DFT results

Compound & Symmetry & Functional & Computed smallest direct gap [eV] \\
\hline
monoclinic HfSnGe$_{2}$O$_{8}$ & C2/m & r2SCAN & 2.592 \\